DFT results

When alpha-UCdO4 (+4.5% (0001) biaxial strain) is calculated with r2SCAN+SOC, the theoretical band gap is 2.0 eV.
We ran r2SCAN on Hf4TiV (space group Amm2) and found that its ΔHf is 0.1 eV atom⁻¹.
When ordered SrAuAs0.5Sb0.5 (space group P3m1, No. 156) (fixed Ca2Au2AsSb cell) is calculated with HSE06, the DOS near EF (about ±0.2 eV) is 0.019 states/eV per atom.
We ran PBEsol on IrPtNi2Al4 (space group I4mm) (+1.5% uniaxial strain along [110]) and found that its theoretical band gap is 0.0 eV.
We ran SevenNet-0 (machine-learned potential) on Zr6WPd (space group I4/mmm, No. 139) and found that its lowest zone-center optical phonon frequency (negative if imaginary) is 42.19 1/cm.
When C9Si7 (space group P3m1, No. 156) is calculated with PBEsol, the ΔHf is 0.5 eV atom⁻¹.
We ran r2SCAN on ordered AgIn0.5Ga0.5O2 (space group P-31m, No. 162) and found that its ΔHf is -1.3 eV atom⁻¹.
When LiCuAg2Cl4 (space group Pmm2) is calculated with r2SCAN, the average volume per atom is 23 Å³ per atom.
We ran PBEsol on ordered Rb0.5Cs0.5ScS2 (space group P-6m2, No. 187) and found that its effective mass of electrons is 0.57 m0.
When La3TiAl2O9 (space group P-3m1, No. 164) (P = 12 GPa) is calculated with PET-OMat-S (machine-learned potential), the average volume per atom is 11 Å³ per atom.
We ran r2SCAN on Nb5MoSn2 (space group P-4m2, No. 115) (-3% (001) biaxial strain, out-of-plane dimension fixed) and found that its DOS near EF (about ±0.2 eV) is 0.837 states/eV per atom, its E(ε) − E(0) is 48.64 meV per atom and its average of the two in-plane principal stresses (tension taken as positive) is -15.09 GPa.
When wolframite-type ScTaO4 (space group P2/c) (+1.2% uniaxial strain along [010]) is calculated with PBEsol, the average volume per atom is 12 Å³ per atom.
When K2TaBr6 (space group Fm-3m, No. 225) (+1.5% (001) biaxial strain, out-of-plane dimension fixed) is calculated with r2SCAN, the theoretical band gap is 0.0 eV.
When C6H6S6 (space group P21/c) (+0.8% uniaxial strain along [010]) is calculated with r2SCANh, the theoretical direct band gap is 3.380 eV.
When Co2PtPd8 (space group C2/m, No. 12) is calculated with EAM (force field), the bulk elastic modulus is 199 GPa.
When Cs4Tl4Te4SeS (space group P-1) (-2.25% biaxial strain in the (001) plane) is calculated with r2SCAN, the average volume per atom is 42 Å³ per atom.
We ran HSE06 on HfSnMgN (space group Cmcm) (on the lattice of HfSnZnN) and found that its theoretical band gap is 0.0 eV.
When Li8SnPbO8 (space group Amm2, No. 38) is calculated with HSE06, the lattice parameter a is 6.438 Å, the length of lattice vector b is 8.216 Å, the lattice constant c is 7.265 Å, the calculated density is 4.403 g/cm3 and the nearest-neighbor distance averaged over all atoms is 1.949 Å.
When Ag2HfSeO6 (space group R3) is calculated with PBEsol, the ΔHf is -1.3 eV atom⁻¹.
We ran N12 on W3Pb (space group Pm-3n) and found that its Hill-averaged Poisson ratio is 0.318, its polycrystalline longitudinal sound velocity is 4.528 km/s, its polycrystalline shear wave velocity is 2.341 km/s and its Debye temperature derived from elastic moduli is 302.6 K.
We ran N12 on ZnY2GeN4 (space group I-42m) and found that its elastic stiffness constant C13 is 109.7 GPa, its elastic stiffness constant C33 is 157.8 GPa, its elastic stiffness constant C44 is 37.09 GPa, its Hill-averaged Poisson ratio is 0.372, its polycrystalline longitudinal sound velocity is 5.685 km/s and its polycrystalline shear wave velocity is 2.563 km/s.
We ran MACE-MPA-0 (machine-learned potential) on NiAuSn (space group I4/mmm, No. 139) and found that its bulk elastic modulus is 92 GPa.
When Ga2B5As2Sb5 (space group R3m, No. 160) is calculated with PBEsol, the theoretical band gap is 0.0 eV.
We ran HSE06 on Pd2Au3In3 (space group P-62m, No. 189) and found that its DOS near EF (about ±0.2 eV) is 0.170 states/eV per atom.